## Ca2CuO2Br2, S substituting for Br in a sheet, 1 in 8
r²SCAN+SOC results
density of states within about 0.4 eV of the Fermi energy: 0.164 states/eV per atom